First-principles data

Calculations on Hf3Sn2O10 (hafnium tin oxide) (R-3m, no. 166) with DFT-HSE06 yield a theoretical direct band gap of 4.554 eV. With DFT-HSE06, we obtain for AlHf2NbO8 (I-4m2) (-0.8% biaxial strain in the (001) plane) a theoretical direct band gap of 4.116 eV, a median of the energy distribution of optical transitions of 10.34 eV, an energy relative to the unstrained structure of 2.071 meV per atom and an average in-plane normal stress (+ tensile, − compressive) of -3.204 GPa.